Simulation summary

- CuGeInS3 in Ama2: DFT-PBEsol formation enthalpy -0.3 eV atom⁻¹